Simulation summary

## Pb₂HfRuO₆ (space group No. 87), -2.4% biaxial strain in the (110) plane
PBEsol results
V/N: 12.4 Å³ per atom

## InGaScAlO₆ (space group No. 8), +1.2% biaxial strain in the (001) plane
BLYP results
harmonic mean of the directional hole effective masses: 2.886 m0
total energy per atom referenced to zero strain: 3.086 meV per atom
average in-plane normal stress (+ tensile, − compressive): 3.183 GPa

## CuAlCl₂Br₂ (space group No. 8)
PBE+D3(BJ) results
mean distance between the aluminum site and the 6 closest atoms: 2.442 Å

## ScGa₂AlO₆ (space group No. 146)
PW91 results
remark: doubtful
harmonic mean of the directional hole effective masses: 2.085 m0